DFT results

r2SCAN+rVV10 gives Mo2C8O2NCl2F2 in Amm2 a density of 3.33 g/cm³, an energy above competing phases of 111 meV/atom, a cohesive energy of 6.06 eV/atom and a states at Fermi level of 0.21 per eV per atom.
r2SCAN+U+rVV10 predicts that NiGaAlO4 in P4122 has a density of 5.44 g/cm³ and an energy above competing phases of -27 meV/atom.
DFT (r2SCAN) gives Mn2Ge in P63/mmc a density of 7.01 g/cm³, an energy above competing phases of 29 meV/atom, a cohesive energy of 3.60 eV/atom and a states at Fermi level of 0.41 per eV per atom.
DFT (r2SCAN) predicts that vanadium(V) oxyfluoride in #148 has a density of 2.70 g/cm³, an energy above competing phases of -32 meV/atom and a cohesive energy of 4.89 eV/atom. When VOF3 (phase not stated) is measured, the density is 2.459 g/cm³ (293 K, pycnometry).
r2SCAN+U predicts that copper tantalum oxide (Cu2Ta4O11) in #13 has a density of 8.18 g/cm³ and an energy above competing phases of 19 meV/atom.
r2SCAN+U predicts that Ba2NiTeO6 in #225 has a density of 6.91 g/cm³ and an energy above competing phases of 6 meV/atom.
DFT (r2SCAN) gives cerium tantalum niobium sulfide (Ce2Ta3Nb3S12) in #155 a density of 5.83 g/cm³, an energy above competing phases of -3 meV/atom and a cohesive energy of 5.94 eV/atom.
DFT (PBEsol) gives lithium orthotantalate in #12 a density of 5.93 g/cm³ and an energy above competing phases of 7 meV/atom.
DFT (r2SCAN) gives orthorhombic magnesium silicon nitride a density of 3.16 g/cm³, an energy above competing phases of -216 meV/atom and a cohesive energy of 5.36 eV/atom. In experiments on it, the density is 3140 kg/m³ (ceramic, 300 K).
rev-vdW-DF2 predicts that SbTe in #164 has a density of 6.38 g/cm³, an energy above competing phases of 2 meV/atom and a states at Fermi level of 0.02 per eV per atom.
DFT (r2SCAN) predicts that In7HfO12 in R-3 has a density of 7.29 g/cm³, an energy above competing phases of 89 meV/atom, a cohesive energy of 4.89 eV/atom and a states at Fermi level of 0.06 per eV per atom.
r2SCAN+rVV10 gives AlGeSe in #166 a density of 4.10 g/cm³, an energy above competing phases of 11 meV/atom and a cohesive energy of 4.08 eV/atom.